Formula; Functional; Sn-H bond length in the first product (bond formed by the reaction) [Å]; MBO(Sn–H) for the new bond in the first product; q_Sn (Hirshfeld, product 1) [e]
SnH2Cl2 + BH3 → SnH3Cl + BH2Cl (gas-phase ligand exchange); ωB97X-D3(BJ); 1.70; 0.94; 0.45